{"compound": "GaAlSeS", "space_group": "P3m1", "system": "(0001) in-plane biaxial strain of -1.2%", "method": "PBE+D3(BJ)", "lowest zone-center optical phonon frequency (negative if imaginary) [cm⁻¹]": 21.28, "mean high-frequency relative permittivity": 6.784, "n_avg (long-wavelength limit, mean over directions)": 2.604}
{"compound": "t-Te", "system": "[11̄00], [0001] shear strain component = +4.5%", "method": "PBE+D3(BJ)", "lowest zone-center optical phonon frequency (negative if imaginary) [cm⁻¹]": 78.96}